Simulation summary

When K6TiTe4 in P63mc is calculated with DFT (r2SCAN) (remark: the magnetic order is undecided), the largest atomic moment is 1.59 μB, the magnetisation is 0.05 T and the lead of parallel spins over the best other order is 0.0 meV per magnetic atom.
We ran r²SCAN+rVV10 on metatelluric acid in Pc and found that its net magnetic moment is 0.00 μB per atom.
We ran r²SCAN+U on Sr3Pb2Mn5O15 in P4/mmm and found that its volume is 11.1 Å³ per atom.
We ran hybrid DFT (HSE06) on ordered Mg0.5Cd0.5Te in R3m and found that its theoretical least direct gap is 2.16 eV.
When Rb3W2Cl9 in R3m is calculated with DFT-PBE, the net magnetic moment is 0.00 μB per atom.
When YMnSi in P4/nmm is calculated with DFT (r2SCAN), the formation energy is -0.67 eV per atom.
When KB2F7 in P2_1/c is calculated with G0W0@r²SCAN, the least direct gap by G0W0 from r2SCAN is 13.80 eV and the excess of the least direct gap over the band gap by G0W0 from r2SCAN is 0.01 eV.
We ran DFT (r2SCAN) on TaNbReB in Cmcm and found that its net magnetic moment is 0.00 μB per atom.
When In4SnTeS4 in R3m is calculated with r²SCAN+rVV10, the density is 4.86 g/cm³, the energy above competing phases is 55 meV/atom and the cohesive energy is 3.46 eV/atom.
We ran DFT (r2SCAN) on ordered Hf0.5Zr0.5O2 in P-4m2 and found that its net magnetic moment is 0.00 μB per atom.
We ran DFT (r2SCAN) on CaPd3Ge2 in P6/mmm and found that its theoretical band gap is 0.00 eV.
We ran DFT (r2SCAN) on ZrTiB4 in Pbam and found that its formation energy is -0.84 eV per atom.
We ran DFT (r2SCAN) on Ba2InBS5 in Cm and found that its net magnetic moment is 0.00 μB per atom.
We ran r²SCAN+rVV10 on Cs4Cu2Cd5Se8 in P-42m and found that its volume is 28.9 Å³ per atom.
We ran r²SCAN+rVV10 on ordered NpBr0.5Cl3.5 in P1 and found that its volume is 25.5 Å³ per atom.
We ran DFT (r2SCAN) on Mn2FeGa in Cmcm and found that its density is 7.40 g/cm³, its cohesive energy is 3.60 eV/atom and its states at Fermi level is 0.64 per eV per atom.